Calculated properties

HSEsol run on AgMg26Se26I (F-43m) finished: volume = 26.2 Å³/atom
PBE0 run on CrV5F24 (P-1) finished: computed band gap = 3.74 eV